DFT results

When a neutral Al vacancy in zinc-blende AlAs (F-43m) (54-atom cell) is calculated with mBJ (remark: doubtful: the moment doesn't fit the electron count, so bands are partly filled on this k-mesh), the calculated width of the largest electronic gap close to E_F is 1.528 eV and the calculated highest occupied to lowest unoccupied eigenvalue gap is 0.000 eV. Experiment gives undoped AlAs (F-43m) a band gap of 2.16 eV (298 K).